Within DFT-r2SCAN, B solute at the (10-13)[1-210] STGB in hcp Ru (areal solute density 1.5 atoms/nm²) (remark: this method missed its lab check) is found to have a segregation energy from its most stable site in bulk Ru (negative if bound) (most stable site) of -1.98 eV.